Computed values

monoclinic SrRh<sub>2</sub>Sb<sub>2</sub> [C2/m]; r²SCAN; R(450 nm): 42 %; R(550 nm): 47 %; R(633 nm): 48 %; R(650 nm): 49 %